Silicon replacing aluminum complexed with a vacant nitrogen site (SiAl–VN) in wurtzite AlN (P6_3mc) (charge -3, spin 1/2, about Cs symmetry, nucleus: Al with 3 N at 1.91 to 1.93 Å and 1 Si at 2.33 Å, 2.33 Å from the atom with the most spin, mean of 2 alike) was studied in hybrid DFT (HSE06), where its ²⁷Al nuclear quadrupole coupling constant (NQCC) equals -7.22 MHz, its asymmetry parameter of the electric-field-gradient (EFG) tensor equals 0.56, its integrated spin magnetization in the atom's Voronoi volume equals 0.102 electrons, its s-orbital spin population in the atom's PAW sphere equals 0.010 electrons, its net p-electron spin within the atom's projector augmented-wave sphere equals 0.018 electrons and its d-orbital spin population in the atom's PAW sphere equals 0.006 electrons.

Hf on Al's site next to a vacancy of Al in theta-Al2O3 (C2/m) (charge +1, spin 3/2, on the Al site with 4 O at a mean 1.77 Å and the Al site with 4 O at a mean 1.77 Å, about Cs symmetry, nucleus: Al with 6 O at 1.81 to 2.01 Å, 3.51 Å from the atom with the most spin) was studied in r2SCAN on HSE06 geometries (remark: the ground state is unsure), where its ²⁷Al nuclear quadrupole coupling constant (NQCC) equals -6.62 MHz and its integrated spin magnetization in the atom's Voronoi volume equals -0.004 electrons.